Calculated properties

clean Ru(0001) vs. methylated amorphous SiO2 as a proxy for SiOCH, with Si-CH3 and OH densities of 2.8 and 1.4 nm⁻², initial uptake of tricarbonyl(trimethylenemethane)ruthenium after the inhibitor iodoethane (100 Pa; a layer with a one-molecule gap in each cell wherever it stays), under 10 Pa of precursor by transition-state theory on optB88-vdW//r²SCAN+rVV10 (no better than guessing on published processes) (remark: r2SCAN+rVV10 missed its lab check on sticking probabilities; first steps on ideal surfaces, not a film's selectivity; one patch of a glass that a learned potential made; the slab may have a lower form; this approach missed its lab check on selectivity; uptake on Ru(0001) may be too high; uptake on SiOCH may be too low) -> log10 of the Ru(0001)/SiOCH uptake rate ratio at 150 °C 8.2